{"formula": "electron-impact cracking of Rh(PF3)3 gas to Rh(PF3)2⁺ + PF3 + 2e⁻", "xc": "PBE0-D3(BJ)//ωB97X-D3(BJ)", "remark": "not checked against measurements", "thermochemical threshold at 0 K [eV]": 8.93}
{"formula": "ion-pair production in the gas phase (e + Ga(NCO)2 → Ga(NCO)⁺ + NCO⁻ + e)", "xc": "CCSD(T)//ωB97X-D3(BJ)", "remark": "not checked against measurements", "thermochemical threshold at 0 K [eV]": 8.34}
{"formula": "electron-induced ion-pair dissociation of gaseous FeBr(CO) into CO⁺ and FeBr⁻", "xc": "PBE0-D3(BJ)//ωB97X-D3(BJ)", "remark": "not checked against measurements", "thermochemical threshold at 0 K [eV]": 14.13}
{"formula": "the gas-phase ion-pair formation e⁻ + Ru(CO)4 → Ru(CO)3⁻ + CO⁺ + e⁻", "xc": "r²SCAN-D4//ωB97X-D3(BJ)", "remark": "not checked against measurements", "thermochemical threshold at 0 K [eV]": 13.72}